Simulation summary

| Crystal | System | Method | Result |
|---|---|---|---|
| monoclinic (P21/c) ZrO2 with La on 3.12% of cation sites and H on 1.56% of anion sites | σ = 0, single SQS configuration, Zr31LaO63H | r2SCAN+rVV10 | average low-frequency dielectric constant at constant strain 20.1; smallest principal static relative permittivity, strain-clamped 16.5; ε2^S (static, ε1^S ≤ ε2^S ≤ ε3^S, principal values) 21.2; highest principal component of the static clamped-strain permittivity 22.7 |
| h-BN | B–Si complex (B_N–Si_B), at the measured lattice, charge 0, spin 1/2, about Cs symmetry, nucleus: N with 3 B at 1.43 to 1.46 Å, 2.54 Å from the atom with the most spin, mean of 2 alike | HSE06 hybrid DFT | ¹⁴N principal hyperfine coupling constant (smallest in magnitude) 0.33 MHz; ¹⁴N A-tensor eigenvalue of intermediate magnitude 0.63 MHz; largest-magnitude principal component of the nitrogen-14 hyperfine interaction 4.47 MHz; core polarisation term of the ¹⁴N isotropic HFCC -1.21 MHz |